crystal & space group & functional & formation energy [eV/atom] \\
\hline
HIO & Pnma & r2SCAN+D4 & -0.49 \\